Within r2SCAN+SOC, the neutral point defect v<sub>Pt</sub> (8-fold site) in Sc<sub>4</sub>Pt<sub>3</sub>Ga (#166) (32 atoms per supercell) is found to have a mean density of states in a window of roughly ±0.4 eV centred on E<sub>F</sub> of 0.561 states/eV per atom.

The neutral point defect v<sub>Ta</sub> (4-fold site) in TaMoS<sub>3</sub>Te (#6) (24 atoms per supercell) was studied in HSE06+D3(BJ), where its mean density of states in a window of roughly ±0.4 eV centred on E<sub>F</sub> equals 0.170 states/eV per atom.

Within GGA-PBEsol, a slab cut parallel to the (110) plane of Mg<sub>8</sub>La (film thickness ~14 Å, {100}-oriented with respect to the parent cubic axes, Cd in place of the outermost Mg) is found to have a mean nearest-neighbour distance of 3.100 angstrom, a separation of the outermost nuclei along the surface normal of 11.29 angstrom and a separation between a replacement atom and the closest atom in the rest of the thin film of 3.063 angstrom.

The neutral point defect v<sub>Se</sub> (next to 4 Zn) in Be<sub>2</sub>Zn<sub>3</sub>S<sub>3</sub>Se<sub>2</sub> (#160) (70 atoms per supercell) was studied in GGA-PBEsol, where its calculated max. energy gap near E<sub>F</sub> equals 2.384 eV and its calculated E<sub>gap</sub> (HOMO-LUMO) equals 2.384 eV.

Within HSE, the neutral point defect In<sub>Y</sub> in YAuIn (#157) (27 atoms per supercell) is found to have a mean density of states in a window of roughly ±0.4 eV centred on E<sub>F</sub> of 0.336 states/eV per atom.

A slab cut parallel to the (110) plane of Sr<sub>2</sub>MgAu (slab thickness of about 8 Å, indexed in the ordered cell, Au atoms nearest the surface replaced with Cu) was studied in GGA-PBEsol (remark: doubtful), where its mean density of states in a window of roughly ±0.2 eV centred on E<sub>F</sub> equals 0.880 states/eV per atom.

Cd substituting for B in NaBTiO4 (I-4) (1 in 5) was studied in GGA-PBEsol, where its net magnetic moment of the simulation cell (spin only) equals 1 Bohr magnetons and its maximum spin magnetic moment on a single atom equals 0.052 Bohr magnetons.

LaTaN<sub>2</sub>O (#57) was studied in GGA-PBEsol, where its atomic volume equals 13.0 A^3/atom.